First-principles data

zinc-blende AlP (space group F-43m), Zn substituting for Al, 1 in 27
functional: GGA-PBE
remark: doubtful
total magnetic moment per cell: 0.158 μ_B
highest spin magnetic moment among all atomic sites: 0.009 μ_B

As$_2$Ga$_2$InP (space group P3m1, trigonal), Si incorporated on the Ga sublattice (next to 1 As and 3 P), doped with 25% silicon
functional: PBE+D3
remark: doubtful
total magnetic moment per cell: 0.097 μ_B
highest spin magnetic moment among all atomic sites: 0.061 μ_B

Mg5Zn2O7 (space group C2/m), Cu substituting for Mg (site 1 of 3), 20% Cu
functional: mBJ
total magnetic moment per cell: 1 μ_B
highest spin magnetic moment among all atomic sites: 0.796 μ_B

ordered AlP$_{0.5}$As$_{0.5}$ (space group P3m1, trigonal), neutral H interstitial, 36-atom supercell
functional: HSEsol
remark: doubtful
total magnetic moment per cell: 1 μ_B

PbTiO3 (space group Pm), Bi substituting for Pb, 1 in 6
functional: DFT-LDA
remark: doubtful
total magnetic moment per cell: 0.000 μ_B
highest spin magnetic moment among all atomic sites: 0.000 μ_B

ordered W$_{0.25}$Mo$_{0.75}$S$_2$ (space group Imm2, orthorhombic), Sb incorporated on the Mo sublattice (site 2 of 2), 1 in every 6 substituted
functional: GGA-PBE
remark: doubtful
total magnetic moment per cell: 0.130 μ_B
highest spin magnetic moment among all atomic sites: 0.040 μ_B

BaCCd$_2$Se (space group P3m1, trigonal), neutral vacant Cd site (3-fold site), -1% biaxial strain in the (0001) plane of the ordered structure, 30-atom supercell
functional: GGA-PBE
remark: doubtful: the moment doesn't fit the electron count, so bands are partly filled on this k-mesh
total magnetic moment per cell: 1.556 μ_B
highest spin magnetic moment among all atomic sites: 0.213 μ_B

hexagonal Gd$_2$O$_3$ (space group P$\bar{3}$m1, trigonal), N incorporated on the O sublattice (4-fold site), doped with 5.56% nitrogen
functional: DFT-LDA
total magnetic moment per cell: 83 μ_B
highest spin magnetic moment among all atomic sites: 6.776 μ_B